{"compound": "Ti2AlAg", "space_group": "P4/mmm, #123", "method": "HSE06", "volume per atom [A^3/atom]": 16}
{"compound": "La3CuSnSe7", "space_group": "P63, #173", "method": "HSE06", "volume per atom [A^3/atom]": 26}